DFT results

compound	space group	system	method	remark	result
Hf2Ge0.25Si0.75	No. 140	random substitutional alloy	r²SCAN	-	⟨dNN(Hf–Ge)⟩ 2.81 angstrom; ⟨dNN(Hf–Si)⟩ 2.80 angstrom; average Ge–Ge nearest-neighbor distance 2.67 angstrom; ⟨dNN(Ge–Si)⟩ 2.62 angstrom; average Si–Si nearest-neighbor distance 2.58 angstrom
Sr3V0.5Mn1.5O7	No. 139	random substitutional alloy	r2SCAN+U	-	⟨dNN(V–O)⟩ 1.89 angstrom; ⟨dNN(Mn–O)⟩ 1.94 angstrom
CaAu0.5Cu0.5In2	Cmcm	random alloy	r²SCAN	-	⟨dNN(Ca–Au)⟩ 3.19 angstrom; ⟨dNN(Ca–Cu)⟩ 3.19 angstrom; ⟨dNN(Au–In)⟩ 2.85 angstrom; ⟨dNN(Cu–In)⟩ 2.76 angstrom
YZn0.267Mg0.733	No. 221	random substitutional alloy	r²SCAN	-	⟨dNN(Y–Mg)⟩ 3.28 angstrom; ⟨dNN(Y–Zn)⟩ 3.17 angstrom
Ir0.75Mo0.25O2	No. 136	random substitutional alloy	r2SCAN+U	-	⟨dNN(Mo–O)⟩ 2.01 angstrom; ⟨dNN(Ir–O)⟩ 1.99 angstrom
Ge0.062Ni0.938O	No. 225	random substitutional alloy	r2SCAN+U	-	⟨dNN(Ni–O)⟩ 2.10 angstrom; ⟨dNN(Ge–O)⟩ 2.24 angstrom
AgRh0.5Ga0.5O2	No. 166	random substitutional alloy	r²SCAN	-	⟨dNN(Ga–O)⟩ 2.00 angstrom; ⟨dNN(Rh–O)⟩ 2.04 angstrom
Co0.267Al0.733P	No. 216	random substitutional alloy	r²SCAN	Its Co was calculated without spin, though such an ion may have a moment. In our three tests the state with spin was the lower, so these values may be a wrong state's	⟨dNN(Al–P)⟩ 2.37 angstrom; ⟨dNN(Co–P)⟩ 2.17 angstrom
La0.208Y1.792O3	No. 206	random substitutional alloy	r²SCAN	-	⟨dNN(Y–O)⟩ 2.29 angstrom; ⟨dNN(La–O)⟩ 2.40 angstrom
MgS0.378Se0.622	No. 216	random substitutional alloy	r2SCAN+rVV10	-	⟨dNN(Mg–Se)⟩ 2.56 angstrom; ⟨dNN(Mg–S)⟩ 2.46 angstrom
InAs0.622P0.378	No. 216	random substitutional alloy	r2SCAN+rVV10	-	⟨dNN(In–P)⟩ 2.56 angstrom; ⟨dNN(In–As)⟩ 2.63 angstrom
SrZr0.625Sn0.375O3	Pnma	random alloy	r²SCAN	-	⟨dNN(Zr–O)⟩ 2.09 angstrom; ⟨dNN(Sn–O)⟩ 2.07 angstrom